Computed values

PBEsol+DMFT at 600 K with no U on the anions, paramagnetic, at long wavelengths gives FeO in Ama2, No. 40 (double counting: following, bands: pbesol, kelvin: 600, wavelength: 633) a long-wavelength refractive index from DMFT of 2.10. Measurements on FeO (rock salt, Fm-3m) find a refractive index of 2.23.